| Crystal | Symmetry | Case | Theory | Average volume per atom [Å³/atom] |
|---|---|---|---|---|
| Bi1 In1 N4 Sc2 | P4/mmm | - | SevenNet-0 (machine-learned potential) | 13.3 |
| Ca2 O6 Sn1 Ti1 | Pmm2 | - | DFT-PBE | 13.1 |
| Fe2CoNi | P4mm | -0.75% uniaxial strain along [100] | MACE-MPA-0 (machine-learned potential) | 11.5 |
| Ga2 N1 P1 | Cm | uniaxial strain ∥ [001]: +1% | PET-OMAD-S (machine-learned potential) | 15.4 |